Calculated properties

the first transition state in the aqueous cleavage of the Si-C bond of Si(OH)3-CH2NH2 (a cluster model of a low-k film, as made or after a plasma) by HF, 3 further explicit waters, etchant at 1 mol/L, associative path; at this point: Si-F forms by ωB97M-V/SMD//B3LYP-D4 => Si-C Wiberg bond order (bond to the leaving group) 0.72, IAO net charge q(Si) of the central atom 1.83 e, charge of the departing C atom in the intrinsic atomic orbital basis -0.59 e, Wiberg bond index (WBI) for the incipient Si–F bond 0.20
quartz (O2Si) [P3_221, no. 154], point defect Be(Si), net magnetization 0 μB (q = 0), 1 μB (q = -1) by r2SCAN (remark: the spin is unsure; a lower electronic state was found; one vibration describes it poorly; from an extrapolated curve; such barriers missed their lab check, and real ones can be far lower) => classical electron capture barrier at charge 0 from the configuration coordinate diagram 0.06 eV
aqueous cleavage of the In-O bond of In(OH)2(H2O)-OSi(OH)3 (a cluster model of a silicate of In) by water, microsolvated by 3 additional waters, hydrolysis in pure water by ωB97M-V/SMD//B3LYP-D4 (remark: this method missed its lab check; includes the metal's uptake of water; the metal may hold too few waters; forms with a further bridge, which can be much lower, were left out) => free energy of the pre-reaction complex with respect to the isolated reactants at 25 °C -26.1 kJ/mol, free energy barrier to In–O bond breaking measured from the isolated reactants at 25 °C 2.7 kJ/mol, G_rel of the product complex (25 °C, reference: infinitely separated reactants) -13.4 kJ/mol
amorphous InGaZnO4 cooled from the melt at 270 K/ps, O atom (bonded to 2 Ga and 1 Zn; 3.70 Å from the defect) at an O vacancy holding one H (charge -1; as H on metal; the missing O was bonded to 2 In and 1 Zn; nearest metals In at 1.9 Å, In at 2.0 Å, In at 2.6 Å, Ga at 3.2 Å and Ga at 3.3 Å) by r2SCAN (remark: such values missed their lab check; a learned potential made the glass; metals trap two of the electrons, and in HSE06 such forms are almost never as stable as charge +1; includes a lasting rearrangement of the glass) => NQCC C_Q for ¹⁷O 5.65 MHz, EFG tensor asymmetry 0.46